Calculations on La4GaSn3 (Pmm2) with r²SCAN yield a Ga–Sn nearest-neighbor distance of 2.84 Å, a first-neighbor distance r(Sn–Sn) of 2.99 Å, a La–Ga nearest-neighbor distance of 3.28 Å and a La–Sn nearest-neighbor distance of 3.32 Å. With r²SCAN, we obtain for TmP5O14 (C2/c) a P–O nearest-neighbor distance of 1.46 Å and a Tm–O nearest-neighbor distance of 2.23 Å. With r2SCAN+rVV10, we obtain for Cs2PrErSe4 (P2/m) an Er–Se nearest-neighbor distance of 2.87 Å, a Pr–Se nearest-neighbor distance of 2.98 Å and a Cs–Se nearest-neighbor distance of 3.53 Å. With r2SCAN+rVV10, we obtain for RbCuZrTeSe2 (Cmcm) a Cu–Se nearest-neighbor distance of 2.41 Å, a Cu–Te nearest-neighbor distance of 2.59 Å, a Zr–Se nearest-neighbor distance of 2.72 Å and a Rb–Se nearest-neighbor distance of 3.42 Å. Calculations on TiTa6W5 (Immm) with r²SCAN yield a Ta–W nearest-neighbor distance of 2.78 Å and a Ti–Ta nearest-neighbor distance of 2.81 Å. Calculations on MgZr2As2 (P4/mbm) with r²SCAN yield a Mg–As nearest-neighbor distance of 2.79 Å and a Zr–As nearest-neighbor distance of 2.79 Å. With r²SCAN, we obtain for Hf3Mn2Ga4 (C2/m) a Mn–Ga nearest-neighbor distance of 2.49 Å and a Hf–Ga nearest-neighbor distance of 2.82 Å. Calculations on CaLa3In12 (P4/mmm) with r²SCAN yield a Ca–In nearest-neighbor distance of 3.30 Å, a first-neighbor distance r(In–In) of 3.30 Å and a La–In nearest-neighbor distance of 3.36 Å. With r²SCAN, we obtain for LaY(PO4)2 (P-3m1) a P–O nearest-neighbor distance of 1.52 Å, an Y–O nearest-neighbor distance of 2.23 Å and a La–O nearest-neighbor distance of 2.58 Å. With r2SCAN+rVV10, we obtain for K3Ac3HfS8 (R-3m) a Hf–S nearest-neighbor distance of 2.60 Å, an Ac–S nearest-neighbor distance of 2.95 Å and a K–S nearest-neighbor distance of 3.20 Å. With r2SCAN+rVV10, we obtain for Pt(NH3)4Cl2 (I4/mmm) a N–H nearest-neighbor distance of 1.02 Å, a Pt–N nearest-neighbor distance of 2.05 Å and a H–Cl nearest-neighbor distance of 2.32 Å. With r²SCAN, we obtain for La2ScPt3Ge4 (P-4m2) a Pt–Ge nearest-neighbor distance of 2.51 Å, a Sc–Ge nearest-neighbor distance of 2.70 Å and a La–Ge nearest-neighbor distance of 3.29 Å. Calculations on Zr6PdIn2 (P-62m) with r²SCAN yield a Zr–Pd nearest-neighbor distance of 2.73 Å and a Zr–In nearest-neighbor distance of 3.05 Å. With r²SCAN, we obtain for ζ-V4C3 a V–C nearest-neighbor distance of 1.98 Å. Calculations on SiO2 (Cmce) with r²SCAN yield a Si–O nearest-neighbor distance of 1.60 Å. Calculations on La2YP3 (P-3m1) with r2SCAN+rVV10 yield an Y–P nearest-neighbor distance of 2.89 Å and a La–P nearest-neighbor distance of 2.99 Å.